crystal  space group  case  functional  remark  result  experimental value
YAu2Al2  I4/mmm  -  DFT-PBEsol  -  electronic density of states near the Fermi level (within about 0.2 eV) 0.498 states/eV per atom  -
vacancy-ordered double perovskite Cs2SnBr6  -  (111) facet, film 18.7 angstroms in thickness  DFT-PBEsol  -  electron affinity χ 4.82 eV  -
CaHfNi2  P4/mmm  -  DFT (r2SCAN)  -  unit-cell parameter a 3.230 Å; cell parameter along the c axis 6.845 Å; density ρ 7.812 g/cm3; ⟨d_NN⟩ 2.755 Å; smallest interatomic separation 2.638 Å  -
In4GaAl3N8  Cm, no. 8  neutral V(N) defect (site 6 of 8), 32-site supercell, all Δμ = 0 relative to the elemental phases  hybrid DFT (HSE06)  doubtful: it includes the strain energy of another functional's geometry  defect formation energy 1.88 eV  -
Rh6NiAl5  Cmmm, no. 65  -  DFT (LDA)  doubtful: it includes the strain energy of another functional's geometry  E_form -0.93 eV atom⁻¹  -
SrPt2In3  Cmcm, no. 63  (110) facet, film 13.5 angstroms in thickness  PET-MAD-S 1.6 (machine-learned potential)  -  surface energy 0.92 J m⁻²  -
Sr2Fe3O3S2  Pbam, no. 55  neutral V(Sr) defect, 40-site supercell, all Δμ = 0 relative to the elemental phases  DFT (LDA)  doubtful: it includes the strain energy of another functional's geometry  defect formation energy 4.81 eV  -
Y2Sc2Ge2N  I4/mmm, no. 139  (100) facet, film 8.5 angstroms in thickness  DFT (r2SCAN)  -  ⟨d_NN⟩ 2.458 Å; film thickness t from the outermost nuclear positions 6.781 Å; smallest interatomic separation 2.148 Å  -
Ta5W2CN6  P3m1  -  DFT-PBEsol  -  electronic density of states near the Fermi level (within about 0.4 eV) 0.303 states/eV per atom; polycrystalline shear modulus in the Voigt-Reuss-Hill approximation 202.5 GPa; Young's modulus (Voigt–Reuss–Hill average) 512.4 GPa; stiffness matrix element C11 638.3 GPa; stiffness matrix element C12 212.8 GPa; stiffness matrix element C13 194.3 GPa  -
monoclinic HfO2  P2_1/c, no. 14  (110) facet, film 3.6 angstroms in thickness  DFT-PBEsol  -  surface energy 1.20 J m⁻²  -
Ta2W  -  (110) slab, film thickness ~9 Å, {611}-oriented with respect to the parent cubic axes, Mo in place of the outermost W  DFT-PBEsol  -  electronic density of states near the Fermi level (within about 0.2 eV) 1.035 states/eV per atom  -
ZnO  I4cm, no. 108  -  r2SCAN+rVV10  -  theoretical largest E_g near the Fermi energy 1.304 eV; theoretical energy separation between the highest filled and lowest empty states 1.304 eV  ZnO (hexagonal): band gap 3.2 eV (300 K, direct)
Zn8S5SeTe2  P3m1, no. 156  neutral Se(S) defect (site 2 of 5), 48-site supercell, all Δμ = 0 relative to the elemental phases  PET-OMat-S (machine-learned potential)  -  defect formation energy 0.13 eV  -
Mn2NiAl3  P4/mmm, no. 123  -  WC  -  electronic density of states near the Fermi level (within about 0.2 eV) 0.524 states/eV per atom; spin polarization around the Fermi energy -20.11 %; maximum local spin moment 2.536 μ_B  -
CrFe3Ir4  I4/mmm, no. 139  (100) facet, film 3.7 angstroms in thickness  DFT (r2SCAN)  doubtful  net magnetic moment μ 1.15 μ_B/atom  -
Ru2Al3  I4/mmm, no. 139  Ti(Ru) defect, site fraction 1/10  DFT (r2SCAN)  -  electronic density of states near the Fermi level (within about 0.4 eV) 0.258 states/eV per atom  -